DFT results

Within MS-B86bl, BiSb11Te12 in P-3m1 (middle pair) (remark: doubtful: it includes the strain energy of another functional's geometry) is found to have an energy change ΔE on forming the pair from isolated defects of -0.001 eV.
A Hf dopant on a Mo site in D019 MoCo3 (substitution level 1/6) was studied in PET-OMat-S (machine-learned potential), where its substitutional energy equals -0.7 eV.
CuAs2Se in P3m1, trigonal was studied in DFT-LDA, where its density of states within about 0.4 eV of the Fermi energy equals 0.498 states/eV per atom.
Neutral interstitial C in FeIr2 in C2/c, monoclinic (Fe-rich environment, 48 atoms per supercell) was studied in r2SCAN+rVV10 (remark: doubtful: it includes the strain energy of another functional's geometry), where its ΔE_f equals 1.9 eV.
Within PET-MAD-S 1.6 (machine-learned potential), gamma-zirconium monohydride is found to have a formation energy of -0.5 eV atom⁻¹.
Sr2Cu in I4/mmm, tetragonal was studied in r²SCAN, where its lattice constant a equals 3.856 Å, its cell parameter along the c axis equals 14.16 Å, its mass density equals 3.766 g cm⁻³, its average nearest-neighbor distance ⟨d_NN⟩ equals 3.274 Å and its minimum nearest-neighbour distance equals 3.274 Å.
Pd5S2 in C2/c was studied in PET-OMAD-S (machine-learned potential), where its formation energy equals -0.3 eV atom⁻¹.
An As dopant on a S site (site 2 of 7) in TiSn3S7Te in P3m1, trigonal (substitution level 1/21) was studied in rVV10, where its substitutional energy equals 1.9 eV.
Within GGA-PBEsol, the (11-20) CaRu2O6 surface in P-31m, trigonal (5.2 Å slab) is found to have a surface formation energy of 0.8 J m-2.
Within r²SCAN, a H dopant on an O site in perovskite LaNiO3 in R-3c, rhombohedral (substitution level 1/24) (remark: doubtful) is found to have a total magnetic moment per cell of 7.504 μB.
Ti4Co3Ni in Amm2 was studied in r²SCAN, where its V/N equals 13 A^3/atom.
Ba3Sr2SnS6 in C2, monoclinic was studied in DFT-LDA (remark: doubtful: it includes the strain energy of another functional's geometry), where its formation energy equals -2.1 eV atom⁻¹.